Computed values

At the ωB97M-V//r2SCAN+rVV10 level, the etch reaction ZrF4(s) + HBr(g) → ZrF3Br(g) + HF(g) of ZrF₄ (bulk) (C2/c) (remark: only r2SCAN+rVV10 has a lab check's verdict) shows a ΔE_rxn per atom removed (overall reaction) of 2.83 eV.